DFT results

## monoclinic HfO2 in P21/c, Si on Hf's site next to W on Hf's site, net spin 2 μB at charge -2 and 1 μB at charge -3, in a metastable form at charge -2
r²SCAN results
remark: the pair isn't bound at some charges; one charge would lose its carrier to a band; the host also self-traps holes; such energies were too low in their lab check
E_em for hole capture at q = -3 (vertical, if radiative): 3.89 eV

## cubic Y2O3 in Ia-3, Hf on Y's site, on the Y site with 6 O neighbours at a mean 2.28 Å, net spin 1 μB at charge 0 and 0 μB at charge -1, in a metastable form at charge 0
HSE results
remark: a lower electronic state was found; the host also self-traps holes; such energies were too low in their lab check
E_em for hole capture at q = -1 (vertical, if radiative): 4.07 eV

## ordered Hf0.5Zr0.5O2 in Pc, #7, substitutional silicon impurity at the hafnium site next to an oxygen vacancy, O position, neighbour shell 2 Hf + 1 Zr averaging 2.11 Å, spin moment 0 μB at q = 0, 1 μB at q = -1, metastable at q = -1
r²SCAN results
remark: it has rearranged away from the named sites; the host also self-traps holes; such energies were too low in their lab check
E_em for hole capture at q = -1 (vertical, if radiative): 3.39 eV

## monoclinic ZrO2 in P21/c, Mn on Zr's site, net spin 1 μB at charge +2 and 2 μB at charge +1
DD-r2SCAN results
remark: the spin is unsure; may be a broken-symmetry spin state; such values missed their lab check
vertical emission energy for radiative capture of an electron by the defect in charge state +2: 4.05 eV

## corundum (aluminium oxide), substitutional yttrium impurity at the aluminum site next to an oxygen vacancy, net magnetization 0 μB (q = +2), 1 μB (q = +1), metastable geometry for q = +1
HSE results
remark: such energies were too low in their lab check
vertical emission energy for radiative capture of an electron by the defect in charge state +2: 2.90 eV
vertical photoionisation energy for electron release from charge state +1: 5.82 eV
E_em for hole capture at q = +1 (vertical, if radiative): 2.30 eV
vertical hole photoionization energy of the defect in charge state +2: 5.21 eV

## β-trisilicon tetranitride in P6_3/m, #176, nitrogen vacancy next to interstitial hydrogen, at the N site with 3 Si neighbors (average distance 1.73 Å), spin moment 0 μB in the +2 charge state and 1 μB in the +1 charge state
HSE results
remark: one charge is never the lowest (negative U); such energies were too low in their lab check
vertical emission energy for radiative capture of an electron by the defect in charge state +2: 2.31 eV
vertical photoionisation energy for electron release from charge state +1: 5.04 eV
E_em for hole capture at q = +1 (vertical, if radiative): 0.73 eV
vertical hole photoionization energy of the defect in charge state +2: 3.46 eV

## InGaZnO4 (indium gallium zinc oxide) in P2/m, #10, substitutional tin impurity at the gallium site next to a gallium vacancy, cation-ordered structure, total magnetic moment 1 μB for q = +1 and 2 μB for q = 0, metastable configuration at q = +1
r²SCAN results
remark: may be a broken-symmetry spin state; one charge is never the lowest (negative U); the spin is unsure; one charge would lose its carrier to a band; such energies were too low in their lab check
vertical emission energy for radiative capture of an electron by the defect in charge state +1: 1.53 eV
vertical hole photoionization energy of the defect in charge state +1: 0.26 eV

## wurtzite gallium(III) nitride, substitutional boron impurity at the gallium site next to a substitutional lithium impurity at the gallium site, net magnetization 1 μB (q = +1), 0 μB (q = 0), metastable geometry for q = +1
HSE results
remark: the same atoms are lower as another defect; such energies were too low in their lab check
vertical emission energy for radiative capture of an electron by the defect in charge state +1: 2.15 eV
vertical hole photoionization energy of the defect in charge state +1: 1.06 eV

## 4H-carborundum, substitutional aluminum impurity at the silicon site next to a substitutional aluminum impurity at the silicon site, Si(h)–Si(h) pair, M = 1 μB (q = -1), M = 0 μB (q = -2)
HSE results
remark: the pair isn't bound at some charges; such energies were too low in their lab check
vertical emission energy for radiative capture of an electron by the defect in charge state -1: 1.96 eV
vertical photoionisation energy for electron release from charge state -2: 2.59 eV
E_em for hole capture at q = -2 (vertical, if radiative): 0.55 eV
vertical hole photoionization energy of the defect in charge state -1: 1.18 eV

## hexagonal lanthanum(III) oxide, substitutional carbon impurity at the lanthanum site, total magnetic moment 0 μB for q = +1 and 1 μB for q = 0
DD-r2SCAN results
remark: one charge is never the lowest (negative U); the host also self-traps holes; such values missed their lab check
E_em for hole capture at q = 0 (vertical, if radiative): 4.06 eV

## zinc-blende gallium(III) arsenide in F-43m, #216, substitutional beryllium impurity at the gallium site next to a gallium vacancy, net magnetization 0 μB (q = 0), 1 μB (q = -1), metastable geometry for q = -1
DD-r2SCAN results
remark: the same atoms are lower as another defect; the spin is unsure; may be a broken-symmetry spin state; such values missed their lab check
vertical emission energy for radiative capture of an electron by the defect in charge state 0: 0.78 eV
vertical hole photoionization energy of the defect in charge state 0: 0.56 eV

## β-Ga2O3 in C2/m, S on O's site, on the O site with 3 Ga neighbours at a mean 1.91 Å, net spin 1 μB at charge +3 and 0 μB at charge +2
DD-r2SCAN results
remark: one charge is never the lowest (negative U); such values missed their lab check
vertical emission energy for radiative capture of an electron by the defect in charge state +3: 3.04 eV
vertical photoionisation energy for electron release from charge state +2: 5.50 eV

## wurtzite AlN in P63mc, B on Al's site next to interstitial H, net spin 0 μB at charge +1 and 1 μB at charge 0
DD-r2SCAN results
remark: one charge is never the lowest (negative U); such values missed their lab check
vertical emission energy for radiative capture of an electron by the defect in charge state +1: 0.90 eV
vertical photoionisation energy for electron release from charge state 0: 3.19 eV
E_em for hole capture at q = 0 (vertical, if radiative): 3.46 eV
vertical hole photoionization energy of the defect in charge state +1: 5.75 eV

## bixbyite scandium(III) oxide, substitutional magnesium impurity at the scandium site, at the Sc site with 6 O neighbors (average distance 2.12 Å), spin moment 2 μB in the +1 charge state and 1 μB in the 0 charge state
HSE results
remark: the same atoms are lower as another defect; such energies were too low in their lab check
vertical emission energy for radiative capture of an electron by the defect in charge state +1: 3.83 eV
vertical hole photoionization energy of the defect in charge state +1: 1.88 eV

## rhombohedral perovskite lanthanum aluminum oxide, substitutional iron impurity at the aluminum site, total magnetic moment 4 μB for q = +1 and 5 μB for q = 0
HISS results
remark: such values missed their lab check
vertical emission energy for radiative capture of an electron by the defect in charge state +1: 3.59 eV
vertical hole photoionization energy of the defect in charge state +1: 2.57 eV

## sphalerite-type cadmium(II) telluride, substitutional titanium impurity at the cadmium site, total magnetic moment 1 μB for q = +1 and 2 μB for q = 0
HISS results
remark: such values missed their lab check
vertical emission energy for radiative capture of an electron by the defect in charge state +1: 0.96 eV
vertical photoionisation energy for electron release from charge state 0: 1.57 eV
E_em for hole capture at q = 0 (vertical, if radiative): 0.28 eV
vertical hole photoionization energy of the defect in charge state +1: 0.89 eV